DFT results

compound & symmetry & case & method & remark & result \\
\hline
wurtzite AlN(0001) capacitor with short-circuited W(110) electrodes & - & 8 cation planes thick, bcc W strained to fit the film, abrupt single-domain model, polarized from bottom to top, with one N vacancy in the layer of cation plane 7 from the bottom, one per 42 Å², neutral cell, planes counted from the interface that the polarization points away from & r2SCAN+rVV10 & not checked against measurements & local cation–anion polar displacement normal to the interface at cation plane 1 0.58 angstrom; local cation–anion polar displacement normal to the interface at cation plane 2 0.58 angstrom; local cation–anion polar displacement normal to the interface at cation plane 3 0.58 angstrom; local cation–anion polar displacement normal to the interface at cation plane 4 0.58 angstrom; local cation–anion polar displacement normal to the interface at cation plane 5 0.58 angstrom; local cation–anion polar displacement normal to the interface at cation plane 6 0.58 angstrom \\
wurtzite AlN & P63mc & Sb on N's site, net spin 1 μB at charge +1 and 0 μB at charge 0 & HISS & this method missed its lab check & transition level ε(+1/0) measured from the VBM 2.37 eV; transition level ε(+1/0) measured down from the CBM 4.24 eV \\
gallium nitride & - & Ca$_\text{Ga}$-Fe$_\text{Ga}$ complex, charge -1, spin 5/2, about Cs symmetry, nucleus: Ga with 4 N at 1.95 to 1.96 Å, 3.16 Å from the atom with the most spin & HSE06 hybrid DFT & the isotropic part lacks core polarization & smallest-magnitude principal value of the ⁶⁹Ga hyperfine tensor 4.78 MHz; ⁶⁹Ga principal hyperfine coupling constant (second largest in magnitude) 5.56 MHz; principal value of A(⁶⁹Ga) with the greatest magnitude 7.65 MHz \\
substitutional Hf on the Si site near the interface of orthorhombic Hf$_{0.5}$Zr$_{0.5}$O$_{2}$(100) on amorphous SiO$_{2}$ & - & d = 1.2 Å from interface 2 into a-SiO$_{2}$, local coordination 4 × O & HSE06 hybrid DFT & one site in one model; its rebonding leaves an atom further out short of a bond; this method missed its lab check & isotropic O-17 hyperfine coupling constant of the atom with the largest spin density, charge state +1 -59.3 MHz \\
Br substituting for one Si atom at a depth of 3.8 Å in Co/Si-terminated CoSi$_{2}$(110) & - & - & rev-vdW-DF2 & this method missed its lab check on pure metals & substitution energy of Br for Si (Br referenced to gas-phase HBr minus ½ H$_{2}$, Si to solid Si) 3.12 eV \\
monoclinic zirconium dioxide & - & Ge$_\text{Zr}$-Mg$_\text{Zr}$ complex, charge -1, spin 1/2, about C1 symmetry, nucleus: Zr with 7 O at 2.01 to 2.33 Å, 2.16 Å from the atom with the most spin & PBEsol on HSE06 geometries & this charge is never the stable one; the isotropic part lacks core polarization & ⁹¹Zr dipolar hyperfine term T (A∥ = a$_{iso}$ + 2T) -0.67 MHz \\
o-hafnia & Pca2$_{1}$, orthorhombic & Al$_\text{Hf}$-Ta$_\text{Hf}$ complex, charge -1, spin 1/2, about C1 symmetry, nucleus: Hf with 7 O at 2.03 to 2.29 Å, 3.46 Å from the atom with the most spin & HSE06 hybrid DFT & hardly checked against measurements for such a metal; the electron may be partly the host's own; the isotropic part lacks core polarization & hafnium-177 hyperfine interaction tensor eigenvalue closest to zero 8.44 MHz; principal component of A(¹⁷⁷Hf) with the second-largest magnitude 9.01 MHz; ¹⁷⁷Hf HFC principal value A$_{ii}$ (greatest in magnitude) 9.76 MHz \\
one H sitting in an O vacancy of amorphous In-Ge oxide having In:Ge = 5:1 & - & mean over 7 sites with 4 In around the site, Fermi level at the conduction band minimum, against ½O2 and ½H2 & HSE06 hybrid DFT & a learned potential made the glass; not checked against measurements & E$_{form}$, charge state +1 2.78 eV \\